DFT results

Compound & Symmetry & Case & Method & Remark & Result \\
\hline
magnesium nickel platinum sulfide (Mg$_4$NiPtS$_8$) & C2/m, no. 12 & under uniaxial strain of +0.8% in the [100] direction & LDA & doubtful: the average over energy may be far from the value at the Fermi level itself, and can even change the other way & density of states within about 0.4 eV of the Fermi energy 0.385 states/eV per atom \\
intermetallic CoRu$_5$Sn$_6$ & C2/m, no. 12 & - & AM05 & doubtful: it includes the strain energy of another functional's geometry & ΔH$_f$ -0.01 eV atom⁻¹ \\